Crystal, Symmetry, System, Theory, AMSET n-type PF_best/PF_worst at 300 K and the optimal doping for the best axis, Peak dimensionless figure of merit for electron carriers at 300 K with an assumed phonon thermal conductivity κph, CBM deformation potential E_def [eV], Optical dielectric constant (AMSET input), DC dielectric constant specified in the AMSET settings, Polar phonon effective energy ħω_eff [meV]
marcasite FeTe2, "Pnnm, #58", "temperature: 300, carriers: electrons, doping: 19", r²SCAN, 1.6, 0.44, 2.1, 20.0, 26.9, 35